Calculated properties

rVV10 run on nickel orthovanadate (space group Cmce, orthorhombic) finished: isotropic shear modulus = 62.5 GPa, isotropic Young's modulus = 162 GPa, isotropic Poisson's ratio = 0.298, elastic constant C11 = 210 GPa, elastic constant C12 = 91.8 GPa, elastic constant C13 = 90.3 GPa